formula  symmetry  functional  remark  formation enthalpy [eV atom⁻¹]  measured
MgZrO3  #161  PBEsol  -  -3.2  -
TaIr3  #194  HSE06  -  -0.8  -
Ag4ZrTe3S  Cm  r²SCAN  -  -0.5  -
MoRuAg  #107  LAK  -  0.4  -
Ca3Mg2Cu2As4  P-3m1  PBEsol  -  -0.9  -
InHgBi2P2  #6  SOGGA  -  0.1  -
TaPt  #123  MS0  -  -0.8  -
HgPbS2  #8  PBEsol  -  -0.3  -
Na2AcLuSe4  P2/m  SevenNet-0 (machine-learned potential)  -  -1.7  -
LiHSe  #160  PET-OMAD-S (machine-learned potential)  -  -0.6  -
AgCu2PSe4  #121  PET-MAD-S 1.6+D3(BJ) (machine-learned potential)  -  -0.2  -
HfZrTa2Si2  #42  PET-MAD-S 1.6 (machine-learned potential)  -  -0.7  -
Mg7Sn  Fm-3m  PBEsol+D3  -  -0.1  -
Be2Cd2HgTe5  #160  PET-OMat-S+D3(BJ) (machine-learned potential)  -  -0.2  -
ZrHf2Ru  #99  r²SCAN  -  -0.3  -
ZrTaGe2Si2  #12  AM05  doubtful: it includes the strain energy of another functional's geometry  -0.4  -
SrTl2P2  #194  PBEsol  -  -0.4  -
Y2PtCd  #225  PBEsol  -  -0.7  -
Mo2Ru4IrAl  #166  HSE06  -  -0.2  -
ZrS2  #29  rMS-RPBEl  -  -1.4  ZrS2 (P-3m1): formation enthalpy -138 kcal/mol (298 K)
HfTa3Si2  #42  r²SCAN+SOC  -  -0.7  -
Pt4CuAgGa2  #65  PET-OMat-S (machine-learned potential)  -  -0.4  -
K3CuC4N4  #161  r²SCAN+D3(BJ)-ATM  -  -0.4  -
TiTa3V2N6  #155  PBEsol  -  -1.3  -